Simulation summary

interstitial O near the a-HfO2/a-SiO2 interface (distance to interface 1 = 5.3 Å, in a-HfO2, CN(O) = 2 at q = +2, CN(Hf) = 3 at q = -2) was studied in HISS (remark: one site in one model; a metastable level in HSE06; the defect moves or rebonds away from this site; not converged with the cell's size; the same calculation in HSE06 missed its lab check), where its (+1/0) charge transition level above the VBM of amorphous HfO2 equals 1.41 eV and its (0/-1) charge transition level above the VBM of amorphous HfO2 equals 2.94 eV.